Calculated properties

Formula & Case & Functional & Remark & Interlayer shear mode of rigid layers [cm-1] & Interlayer breathing mode of rigid layers [cm-1] \\
\hline
antiparallel bilayer of H-MoTe2 in AbA CbC stacking & atomic planes listed from the bottom, A/B/C for anions and a/b/c for cations & optB86b-vdW & not checked against measurements & 9.8 & 21.8 \\